Calculated properties

| Compound | Symmetry | Case | Functional | Remark | Result | experiment |
|---|---|---|---|---|---|---|
| ordered W1.5Mo0.5Ru | No. 38 | - | r2SCAN meta-GGA | - | average distance from Ru to its 8 nearest neighbors 2.740 Å | - |
| B2 AlIr | No. 221 | gallium replacing aluminum (Ga_Al), 1 in 16 | r2SCAN meta-GGA | doubtful | near-Fermi-level density of states (DOS, window half-width ≈ 0.4 eV) 0.242 states/eV per atom | - |
| ordered Cs0.5Rb0.5I | - | film, in (11-20) orientation,, about 11 Å thick ({110} on the underlying cubic axes) | HSE06 hybrid DFT | - | electron affinity χ 1.57 eV | - |
| trigonal Se | P3221 | Sb substituting for Se, 3.7% Sb | PBE+D3(BJ) | - | lattice parameter along the a axis 4.123 Å; lattice constant c 5.166 Å; mean dopant-site bond length (CN = 2) 2.671 Å; relative change in volume per atom 3.295 % | - |
| MnPd2Li intermetallic | No. 225 | neutral vacant lithium site (Vac_Li), 32-atom cell | DFT (PBEsol) | - | near-Fermi-level density of states (DOS, window half-width ≈ 0.4 eV) 0.337 states/eV per atom; spin polarisation of the electronic states near the Fermi level -4.47 %; largest local magnetic moment (spin contribution) 3.777 Bohr magnetons | - |
| titanium ruthenium oxide (TiRuO4) | No. 65 | - | r²SCAN+D3(BJ) | - | net magnetization 0.33 μB per atom | - |
| sodium lithium manganese chloride (NaLi5MnCl8) | No. 71 | - | DFT (PBE) | doubtful | hole effective mass (harmonic mean over directions) 2.597 m_0 | - |
| anatase (titanium dioxide) | - | (110) facet, 4.0 Å film | DFT (PBEsol) | - | ionisation energy 6.02 eV | TiO2 (anatase, I41/amd): ionisation energy = 7.3 eV (valence band maximum relative to vacuum) |
| PtAu | P4/mmm | - | DFT (PBEsol) | doubtful | near-Fermi-level density of states (DOS, window half-width ≈ 0.4 eV) 0.797 states/eV per atom; mixing energy relative to Pt and Au in the Fm-3m structure 90.78 meV atom⁻¹ | - |
| CoNiAl2 intermetallic | No. 4 | (100) facet, 13.7 Å film | r2SCAN meta-GGA | - | E_vac − EF 4.61 eV | - |
| aluminum gallium nitride (Al5GaN6) | No. 157 | cadmium replacing aluminum (Cd_Al) (site 2 of 2), 20% Cd | RPBE | - | largest local magnetic moment (spin contribution) 0.231 Bohr magnetons | - |
| Ge3Si5 | Amm2 | - | DFT (PBEsol) | - | lattice parameter along the a axis 3.909 Å; unit-cell edge length b 7.816 Å; lattice constant c 11.05 Å; crystal density 3.525 g/cc; mean NN distance 2.380 Å; average distance from Ge to its 4 nearest neighbors 2.401 Å | - |
| dicalcium nitride(11-20) surface | No. 166 | 5.4 Å film | PBE+D3(BJ) | doubtful: it includes the strain energy of another functional's geometry | specific surface energy 1.05 J m-2 | - |
| orthorhombic calcium chloride(001) surface | No. 58 | 6.2 Å film | HSE06 hybrid DFT | - | calculated band-gap energy 5.90 eV | bulk CaCl2 (Pnnm): band gap = 10.5 eV (single crystal, XPS and quantum yield) |
| Ti2CN | R-3m | - | rev-vdW-DF2 | - | near-Fermi-level density of states (DOS, window half-width ≈ 0.4 eV) 0.326 states/eV per atom | - |
| AlGaPSb | No. 156 | neutral phosphorus antisite on the gallium site (P_Ga), 36-atom cell, from the pure elements | MACE-MPA-0 (machine-learned potential) | - | E_form 1.93 eV | - |
| GePb3C3Sn(11-20) surface | No. 156 | 7.9 Å film | DFT (PBEsol) | - | electron affinity χ 4.41 eV | - |
| W3S3TeSe2 | No. 8 | freestanding sheet, 2 layers | r²SCAN+D3(BJ) | doubtful | ionisation energy 5.91 eV | - |
| ordered Sn0.25Si0.75C | No. 215 | - | LAK | - | formation energy per atom 0.08 eV/atom | - |
| MoSeTe | No. 164 | freestanding sheet, 1 layer | PBE+D3(BJ) | doubtful | ionisation energy 4.74 eV | - |
| Mg3P2 | Pn-3m | (111) surface, 6.9 Å film | revPBE+D3 | - | calculated minimum direct energy gap 1.486 eV | bulk Mg3P2 (Ia-3): band gap = 1.6 eV (approximate value) |
| ordered Mg0.6Zn0.4O(100) surface | No. 12 | 4.3 Å film | DFT (PBEsol) | - | specific surface energy 2.61 J m-2 | - |
| alpha-tin monoxide | No. 129 | indium replacing tin (In_Sn), 1 in 16 | r²SCAN+D3(BJ) | - | near-Fermi-level density of states (DOS, window half-width ≈ 0.4 eV) 0.084 states/eV per atom | - |
| PtSTe | - | freestanding sheet | HSE06@PBE | doubtful | ionisation energy 6.57 eV | - |
| α-thallium | - | substitutional indium atom (In_Tl), 1 in 36 | PBE+D3(BJ) | - | near-Fermi-level density of states (DOS, window half-width ≈ 0.4 eV) 0.430 states/eV per atom | - |
| GeSi3C3Sn | No. 156 | - | DFT (PBE) | - | near-Fermi-level density of states (DOS, window half-width ≈ 0.2 eV) 0.131 states/eV per atom | - |
| monoclinic indium monoselenide | - | freestanding sheet, 3 layers | PBE+D3(BJ) | - | ionisation energy 5.47 eV | - |
| ordered Hg0.5Zn0.5Te | No. 186 | - | r2SCAN meta-GGA | - | lattice parameter along the a axis 4.475 Å; lattice constant c 14.72 Å | - |
| fergusonite yttrium tantalate(010) surface | No. 15 | 11.1 Å film | DFT (PBE) | - | mean NN distance 1.949 Å; film thickness t from the outermost nuclear positions 10.30 Å; shortest nearest-neighbor distance 1.863 Å | - |
| epsilon-dititanium nitride | - | neutral hydrogen at an interstitial site (H_i), 24-atom cell | DFT (PBE) | - | maximum atomic displacement in the host lattice 0.023 Å | - |
| ordered W0.875Mo0.125 | No. 200 | lead replacing molybdenum (Pb_Mo), 25% Pb | DFT (PBEsol) | - | lattice parameter along the a axis 5.049 Å; mean dopant-site bond length (CN = 12) 2.891 Å; relative change in volume per atom 1.070 % | - |
| MgSiO3 | C2/m | (100) surface, 5.2 Å film | DFT (PBE) | - | electron affinity χ 3.56 eV | - |